Simulation summary

HSE06 (partly with r2SCAN force constants) + T-matrix and Boltzmann transport gives substitutional vanadium on the Al site in aluminum nitride (AlN) (+2 charge state, excluding phonon scattering by free carriers, isotropic average) (remark: the same calculation in r2SCAN missed its lab check on dopants that give free carriers; the defect's scattering is probably a little low) a concentration of defects at which the phonon thermal conductivity at room temperature falls by 10% of 1.4e+19 cm⁻³ and a concentration of defects at which the phonon thermal conductivity at room temperature falls by 50% of 2e+20 cm⁻³. r2SCAN ΔSCF on r2SCAN+rVV10 geometries gives an O atom (in C3H9O3Si; bonded to C and Si; accepting an H bond from O; one of 3 alike) of the adsorbed product of the step O-H* + SiPh(OMe)3 → O-Si(OMe)3* + C6H6 on α-cristobalite SiO2(101) with 4.9 single silanols per nm² (coverage 0.61 per nm²) (remark: its lab check passed, but had no case like this; the product may have lower forms) an O 1s core-level binding energy (CLBE, from the surface's pre-adsorption vacuum level, aligned to one measured peak) of 538.52 eV, a XPS chemical shift of O 1s from the substrate component of 0.55 eV, an O 1s XPS shift due to initial-state effects, measured from the substrate's own peak of 0.40 eV and a final-state (screening) contribution to the O 1s binding energy shift from the substrate line of 0.15 eV. HSE06 on r2SCAN geometries gives an O atom (bonded to 3 In; 3.26 Å from the defect) at an O vacancy holding one H (charge +1; as H on metal; the missing O was bonded to 2 In, 1 Ga and 1 Zn; nearest metals In at 2.0 Å, In at 2.2 Å, Zn at 2.5 Å, Ga at 2.8 Å and Zn at 3.6 Å) in amorphous In-Ga-Zn-O (In:Ga:Zn = 5:1:3) (remark: such values missed their lab check; a learned potential made the glass; the structure isn't a minimum in HSE06) a ¹⁷O quadrupolar coupling constant C_Q of 6.10 MHz. r2SCAN + Boltzmann transport with a constant mean free path gives rock-salt AgF (r2SCAN-relaxed structure) (remark: this method missed its lab check; its Fermi surface is small, so slight doping could change this greatly; it has a gap, or nearly one, in some functional, so may be no metal; the lattice has imaginary phonons at 295 K in one or more functionals; the bands' parts of the mean Hall coefficient nearly cancel, so unequal scattering could change even its sign) a Hall carrier density at 295 K from the absolute value of the average Hall coefficient of 0.0428 ×10²² cm⁻³ and a Hall mobility at 295 K divided by the mean free path in nm of 2.82 cm²/(V s).